DFT-r2SCAN run on Ti8C3N4 (space group I4/mmm, #139) finished: rigidity modulus = 183 GPa, Young modulus = 443 GPa
DFT-PBEsol run on Ga2SiTe (space group P-4m2, #115) finished: rigidity modulus = 33 GPa, Young modulus = 82 GPa
r2SCAN+D4 run on Ra5Hg3Sb (space group Cmmm) finished: rigidity modulus = 12 GPa, Young modulus = 31 GPa
DFT-r2SCAN run on PtCd4 (space group Im-3m, #229) finished: rigidity modulus = 39 GPa, Young modulus = 100 GPa
r2SCAN+U run on CrTaMo2O10 (space group P21/m, #11) finished: rigidity modulus = 56 GPa, Young modulus = 145 GPa
r2SCAN+rVV10 run on AuRhS2 (space group R-3m, #166) finished: rigidity modulus = 35 GPa, Young modulus = 97 GPa
DFT-r2SCAN run on potassium heptafluoroniobate(V) (K2NbF7) (space group P21/c, #14) finished: rigidity modulus = 14 GPa, Young modulus = 35 GPa
DFT-r2SCAN run on LuF3 (space group Pnma) finished: rigidity modulus = 44 GPa, Young modulus = 112 GPa
DFT-r2SCAN run on YHfN2 (space group P4/mmm, #123) finished: rigidity modulus = 159 GPa, Young modulus = 383 GPa
DFT-r2SCAN run on Nb2MnFe2Si (space group Cmcm, #63) finished: rigidity modulus = 120 GPa, Young modulus = 299 GPa
r2SCAN+rVV10 run on LiDyTe2 (space group R-3m) finished: rigidity modulus = 23 GPa, Young modulus = 57 GPa
r2SCAN+rVV10 run on Ag7MnGaSn3Te4Se8 (space group P1, #1) finished: rigidity modulus = 12 GPa, Young modulus = 32 GPa